Computed values

## fcc Rh Σ3(111)[1-10] symmetric tilt GB (coherent twin) with Co solute, substitutional (Rh replaced), solute loading 1.33 atoms per nm²
LDA + Landauer transport results
remark: the same calculation in r2SCAN missed its lab check on pure metals' clean boundaries; what a magnetic solute adds depends strongly on the functional; may not be converged
change in specific resistance relative to the clean grain boundary: 0.0284 fΩ m²
area-specific resistance: 0.106 fΩ m²
average reflection probability R: 18.9 %
Landauer conductance per unit area: 1.787 ×10¹⁵ S/m²

## Sn at the Σ3 (111)[1-10] symmetric tilt grain boundary in bcc W, substituting for W, 1.44 solute atoms per nm²
r2SCAN + Landauer transport results
remark: this method missed its lab check on pure metals' clean boundaries; the functionals differ widely on the added resistance; may not be converged
change in specific resistance relative to the clean grain boundary: 0.020 fΩ m²
area-specific resistance: 1.49 fΩ m²
average reflection probability R: 55.8 %
Landauer conductance per unit area: 0.3740 ×10¹⁵ S/m²